Simulation summary

At the DFT (PBEsol) level, Mo₂Ta₆Hf in #12 shows a formation energy of -0.1 eV atom⁻¹.